When PtBaK2O4 (I-4m2) (+2% biaxial strain parallel to (001)) is calculated with BEEF-vdW, the density of states within about 0.2 eV of the Fermi level is 1.523 states/eV per atom, the energy relative to the unstrained cell is 6.555 meV/atom and the mean in-plane stress, positive in tension is 2.794 GPa.
We ran PBEsol on Sn2Zn2Se3Te (P4mm) and found that its volume is 24 Å³/atom.
When Bi2OS2 (P4/nmm) (-1.5% biaxial strain parallel to (001)) is calculated with rev-vdW-DF2, the hole mass (harmonic mean over directions) is 0.195 m_e, the energy relative to the unstrained cell is 5.848 meV/atom and the mean in-plane stress, positive in tension is -2.752 GPa.
We ran rVV10 on Pt4NbSe8Te2 (P3m1) and found that its lowest optical phonon at the zone centre (negative if imaginary) is 16.39 cm⁻¹.